DFT results

[1-100]-tilt symmetric grain boundary on (22-43) in hcp-Ru / PBEsol + Landauer transport (remark: the same calculation in r2SCAN missed its lab check) / specific resistance: 0.584 fΩ m² / mean electron reflection probability: 48.7 % / Landauer conductance per area: 0.8338 ×10¹⁵ S/m²
rocksalt-TaC(001)/fcc-Ir(111) interface, stacking from bottom to top, 10:15 coincidence cell, strain ≤ 1.9%, close-packed rows rotated by 4° from one crystal to the next / r²SCAN + Landauer transport (remark: this method missed its lab check on sharp joins of pure metals; an idealized interface) / specific resistance: 1.64 fΩ m² / mean electron reflection probability (incident from the lower TaC): 56.3 % / mean electron reflection probability (incident from the upper Ir): 78.1 % / Landauer conductance per area: 0.4092 ×10¹⁵ S/m²
Σ33 (118)[1-10] symmetric tilt grain boundary in bcc Ta / PBEsol + Landauer transport (remark: the same calculation in r2SCAN missed its lab check) / specific resistance: 0.604 fΩ m² / mean electron reflection probability: 52.3 % / Landauer conductance per area: 0.8658 ×10¹⁵ S/m²
(107)[010] symmetric tilt GB in C11b-structure WSi2 / LAK + Landauer transport (remark: the same calculation in r2SCAN missed its lab check on pure metals' clean boundaries; sensitive to the cell, as the crystal has few channels) / specific resistance: 10.4 fΩ m² / mean electron reflection probability: 59.4 % / Landauer conductance per area: 0.05736 ×10¹⁵ S/m²
asymmetric 35.4° grain boundary (1 -4 1)/(-11 -4 5) (Σ27) in L12 Al3Lu / LAK + Landauer transport (remark: the same calculation in r2SCAN missed its lab check on pure metals' clean boundaries) / specific resistance: 1.77 fΩ m² / mean electron reflection probability (incident from the (1 -4 1) grain): 50.4 % / mean electron reflection probability (incident from the (-11 -4 5) grain): 49.6 % / Landauer conductance per area: 0.2827 ×10¹⁵ S/m²
fcc Au/fcc Rh (111) interface, stacking from bottom to top, 13:16 coincidence cell, strain ≤ 1.1%, close-packed rows rotated by 14° from one crystal to the next / LAK + Landauer transport (remark: the same calculation in r2SCAN missed its lab check; an idealized interface) / specific resistance: 0.496 fΩ m² / mean electron reflection probability (incident from the lower Au): 10.4 % / mean electron reflection probability (incident from the upper Rh): 65.7 % / Landauer conductance per area: 0.7672 ×10¹⁵ S/m²
Σ3 (112)[1-10] symmetric tilt grain boundary (coherent twin) in bcc V / PBEsol + Landauer transport (remark: the same calculation in r2SCAN missed its lab check; its magnetic state is unsure) / specific resistance: 0.284 fΩ m² / mean electron reflection probability: 38.1 % / Landauer conductance per area: 1.342 ×10¹⁵ S/m²
the Σ85 (920)[001] symmetric tilt grain boundary in fcc Cu / r²SCAN + Landauer transport (remark: this method missed its lab check) / specific resistance: 0.122 fΩ m² / mean electron reflection probability: 12.1 % / Landauer conductance per area: 0.9958 ×10¹⁵ S/m²
Σ43 (335)[1-10] symmetric tilt grain boundary in CsCl-type RuAl / r²SCAN + Landauer transport (remark: this method missed its lab check on pure metals' clean boundaries) / specific resistance: 0.825 fΩ m² / mean electron reflection probability: 53.2 % / Landauer conductance per area: 0.6455 ×10¹⁵ S/m²
symmetric Σ17(410)[001] tilt boundary in face-centered cubic gold / LAK + Landauer transport (remark: the same calculation in r2SCAN missed its lab check) / specific resistance: 0.180 fΩ m² / mean electron reflection probability: 13.7 % / Landauer conductance per area: 0.7619 ×10¹⁵ S/m²
Σ57 (774)[1-10] symmetric tilt grain boundary in bcc Nb / r²SCAN + Landauer transport (remark: this method missed its lab check; may not be converged) / specific resistance: 0.549 fΩ m² / mean electron reflection probability: 50.6 % / Landauer conductance per area: 0.9226 ×10¹⁵ S/m²
Σ99 (771)[1-10] symmetric tilt grain boundary in rock-salt TiN / PBEsol + Landauer transport (remark: the same calculation in r2SCAN missed its lab check on pure metals' clean boundaries; a lower structure may exist) / specific resistance: 0.491 fΩ m² / mean electron reflection probability: 38.3 % / Landauer conductance per area: 0.7794 ×10¹⁵ S/m²
the bcc W(110) / 7 Cl atoms per nm² / bcc W(110) junction, listed from the bottom up, close-packed rows parallel / PBEsol + Landauer transport (remark: the same calculation in r2SCAN missed its lab check on sharp joins of pure metals; an idealized interface; a lower structure may exist) / specific resistance: 1.40 fΩ m² / mean electron reflection probability: 55.6 % / Landauer conductance per area: 0.3957 ×10¹⁵ S/m²
Σ33 (714)[11-2] symmetric tilt grain boundary in fcc Al / PBEsol + Landauer transport (remark: the same calculation in r2SCAN missed its lab check) / specific resistance: 0.347 fΩ m² / mean electron reflection probability: 34.0 % / Landauer conductance per area: 0.9795 ×10¹⁵ S/m²
the Σ19 (532)[-111] symmetric tilt grain boundary in fcc Ir / r²SCAN + Landauer transport (remark: this method missed its lab check; may not be converged) / specific resistance: 0.642 fΩ m² / mean electron reflection probability: 56.2 % / Landauer conductance per area: 0.8751 ×10¹⁵ S/m²
bcc W(110) / 1 atomic plane of rock-salt TiN(001) / bcc W(110) junction, bottom-up layer order, 15:12:15 surface meshes in the common cell, largest strain 2.2%, in-plane misorientation of close-packed rows 8° between layers 1 and 2 and 8° between layers 2 and 3 / r²SCAN + Landauer transport (remark: this method missed its lab check on sharp joins of pure metals; an idealized interface; a layer is distorted or partly rebuilt; a lower structure may exist) / specific resistance: 2.05 fΩ m² / mean electron reflection probability: 62.1 % / Landauer conductance per area: 0.3030 ×10¹⁵ S/m²
(312) twin in C11b-type MoSi2 / r²SCAN + Landauer transport (remark: this method missed its lab check on pure metals' clean boundaries; sensitive to the cell, as the crystal has few channels) / specific resistance: 7.36 fΩ m² / mean electron reflection probability: 47.0 % / Landauer conductance per area: 0.06383 ×10¹⁵ S/m²
the asymmetric 48.9° grain boundary (1 -4 0)/(-10 -2 7) (Σ51) in CsCl-type IrAl / PBEsol + Landauer transport (remark: the same calculation in r2SCAN missed its lab check on pure metals' clean boundaries; may not be converged) / specific resistance: 8.01 fΩ m² / mean electron reflection probability (incident from the (1 -4 0) grain): 73.1 % / mean electron reflection probability (incident from the (-10 -2 7) grain): 72.3 % / Landauer conductance per area: 0.09066 ×10¹⁵ S/m²
fcc Ir(111) / L12 Al3Sc(111) junction, stacking from bottom to top, 13:3 coincidence cell, strain ≤ 1.1%, close-packed rows rotated by 16° from one crystal to the next / LAK + Landauer transport (remark: the same calculation in r2SCAN missed its lab check on sharp joins of pure metals; an idealized interface) / specific resistance: 1.57 fΩ m² / mean electron reflection probability (incident from the lower Ir): 80.1 % / mean electron reflection probability (incident from the upper Al3Sc): 33.6 % / Landauer conductance per area: 0.3629 ×10¹⁵ S/m²
[1-100]-tilt symmetric grain boundary on (11-24) in hcp-Os / PBEsol with spin–orbit coupling + Landauer transport (remark: the same calculation in r2SCAN missed its lab check) / specific resistance: 1.20 fΩ m² / mean electron reflection probability: 62.8 % / Landauer conductance per area: 0.5246 ×10¹⁵ S/m²
C11b MoSi2(110) / about 5 Å of melt-quenched TiN / C11b MoSi2(110) junction, ground state among 3 small samples only, first-named layer at the bottom, close-packed rows parallel across the stack / r²SCAN + Landauer transport (remark: this method missed its lab check on sharp joins of pure metals; a learned potential made the glass; the film has reacted with the leads; sensitive to the cell, as the crystal has few channels) / specific resistance: 21.0 fΩ m² / mean electron reflection probability: 70.6 % / Landauer conductance per area: 0.03358 ×10¹⁵ S/m²
the hcp Ru(0001) / about 5 Å of melt-quenched TiN / hcp Ru(0001) junction, the lowest in energy of 3 small samples, listed from the bottom up, close-packed rows parallel / LAK + Landauer transport (remark: the same calculation in r2SCAN missed its lab check on sharp joins of pure metals; a learned potential made the glass; the film has reacted with the leads) / specific resistance: 2.51 fΩ m² / mean electron reflection probability: 81.0 % / Landauer conductance per area: 0.3225 ×10¹⁵ S/m²
(42-63) twin interface in WC-type MoP / PBEsol + Landauer transport (remark: the same calculation in r2SCAN missed its lab check on pure metals' clean boundaries) / specific resistance: 2.45 fΩ m² / mean electron reflection probability: 61.8 % / Landauer conductance per area: 0.2522 ×10¹⁵ S/m²
bcc W(110) / one sheet of h-BN / bcc W(110) junction, layers from the bottom up, 7:9:7 surface unit cells, at most 1.6% strain, close-packed rows turned 6° then 6° layer by layer, zigzag rows for the sheet / PBEsol + Landauer transport (remark: the same calculation in r2SCAN missed its lab check on sharp joins of pure metals; an idealized interface; a layer is distorted or partly rebuilt) / specific resistance: 5.88 fΩ m² / mean electron reflection probability: 84.3 % / Landauer conductance per area: 0.1434 ×10¹⁵ S/m²
bcc W(110) / D022 Al3Nb(112) junction, layers bottom-up, 12:3 surface cells, max. strain 1%, close-packed directions parallel / r²SCAN + Landauer transport (remark: this method missed its lab check on sharp joins of pure metals; an idealized interface; sensitive to the cell, as the crystal has few channels) / specific resistance: 11.6 fΩ m² / mean electron reflection probability (incident from the lower W): 93.0 % / mean electron reflection probability (incident from the upper Al3Nb): 41.8 % / Landauer conductance per area: 0.05789 ×10¹⁵ S/m²
bcc W/fcc Rh heterointerface with W(110) ∥ Rh(111) as the contact planes, stacking from bottom to top, 5:6 coincidence cell, strain ≤ 1.9%, close-packed rows rotated by 19° from one crystal to the next / r²SCAN + Landauer transport (remark: this method missed its lab check; an idealized interface; it has moments that may be an artifact; a lower structure may exist) / specific resistance: 1.52 fΩ m² / mean electron reflection probability (incident from the lower W): 46.4 % / mean electron reflection probability (incident from the upper Rh): 81.4 % / Landauer conductance per area: 0.4194 ×10¹⁵ S/m²
[1-100]-tilt symmetric grain boundary on (22-43) in hcp-Ti / LDA + Landauer transport (remark: the same calculation in r2SCAN missed its lab check; its magnetic state is unsure) / specific resistance: 2.49 fΩ m² / mean electron reflection probability: 61.7 % / Landauer conductance per area: 0.2476 ×10¹⁵ S/m²
Σ33 (714)[11-2] symmetric tilt grain boundary in bcc Mo / PBEsol + Landauer transport (remark: the same calculation in r2SCAN missed its lab check) / specific resistance: 0.778 fΩ m² / mean electron reflection probability: 49.1 % / Landauer conductance per area: 0.6319 ×10¹⁵ S/m²
fcc Cu(111) / one sheet of graphene / fcc Cu(111) junction, listed from the bottom up, strained by up to 1.3%, close-packed rows parallel, the two leads aligned, taking the sheet's zigzag rows / LAK + Landauer transport (remark: the same calculation in r2SCAN missed its lab check on sharp joins of pure metals; an idealized interface) / specific resistance: 26.0 fΩ m² / mean electron reflection probability: 96.7 % / Landauer conductance per area: 0.03722 ×10¹⁵ S/m²
[1-100]-tilt symmetric grain boundary on (11-21) in hcp-Zr / PBEsol + Landauer transport (remark: the same calculation in r2SCAN missed its lab check) / specific resistance: 1.89 fΩ m² / mean electron reflection probability: 49.8 % / Landauer conductance per area: 0.2638 ×10¹⁵ S/m²
the bcc Mo(110) / Lu-terminated C15 Al2Lu(111) junction, listed from the bottom up, matched at 14:4 surface cells, strained by up to 2.9%, close-packed rows parallel / LAK + Landauer transport (remark: the same calculation in r2SCAN missed its lab check on sharp joins of pure metals; an idealized interface) / specific resistance: 2.28 fΩ m² / mean electron reflection probability (incident from the lower Mo): 74.9 % / mean electron reflection probability (incident from the upper Al2Lu): 49.5 % / Landauer conductance per area: 0.2728 ×10¹⁵ S/m²
bcc W(110) / Pd3Si-terminated Fe2P-type Pd2Si(0001) junction, stacking from bottom to top, 21:4 coincidence cell, strain ≤ 1.9%, close-packed rows rotated by 14° from one crystal to the next / LAK + Landauer transport (remark: the same calculation in r2SCAN missed its lab check on sharp joins of pure metals; an idealized interface; may not be converged) / specific resistance: 3.48 fΩ m² / mean electron reflection probability (incident from the lower W): 73.0 % / mean electron reflection probability (incident from the upper Pd2Si): 60.6 % / Landauer conductance per area: 0.1921 ×10¹⁵ S/m²